Calculated properties

According to PET-MAD-S 1.6 (machine-learned potential), Na<sub>2</sub>CaNI in P4/mmm has a formation energy of -0.81 eV per atom.

According to LAK, VNi3GeSi3 in Pm has a density of states N(E) averaged over approximately E<sub>F</sub> ± 0.2 eV of 0.464 states/eV per atom.

According to GGA-PBEsol, Pd<sub>3</sub>In<sub>2</sub> in R-3m (constrained to the Li<sub>3</sub>In<sub>2</sub> lattice) has a density of states N(E) averaged over approximately E<sub>F</sub> ± 0.2 eV of 0.442 states/eV per atom.

According to MACE-MPA-0 (machine-learned potential), IrCoSi<sub>2</sub> in P2<sub>1</sub> (remark: without LO-TO splitting) has a highest-frequency Γ mode without LO–TO splitting of 409 1/cm.

At the r²SCAN level, MgHgTe2 in Fd-3m shows a crystallographic density D<sub>x</sub> of 7.187 g cm⁻³, a ⟨d<sub>NN</sub>⟩ of 3.003 Å and an a of 12.11 Å.

At the GGA-PBE level, TiYAl<sub>2</sub>O<sub>6</sub> in P4/mmm shows a mean atomic volume of 9.9 Å3/atom.

At the GGA-PBE level, CdZrCSe in P3m1 (uniaxial strain ε = +1% along [0001]) shows a strain energy of 0.179 meV/atom and a uniaxial stress (tension positive) of 0.416 GPa.

At the PET-OMat-S (machine-learned potential) level, Cd3SSeTe in I4mm shows a formation energy of -0.39 eV per atom.

According to GGA-PBEsol, AlBN<sub>2</sub> in P3m1 (uniaxial strain ε = +1.2% along [0001]) has a mean atomic volume of 8.3 Å3/atom.

At the GFN1-xTB (tight binding) level, a sheet of ZrSSe shows a theoretical band gap of 0.78 eV.

According to r²SCAN, MnAu<sub>2</sub> in I4/mmm has a mean atomic volume of 16.8 Å3/atom.

According to MACE-MPA-0 (machine-learned potential), Ga<sub>5</sub>AlN<sub>6</sub> in P3m1 (ε<sub>biax</sub> = +2.4% in the (0001) plane) has a mean atomic volume of 12.0 Å3/atom.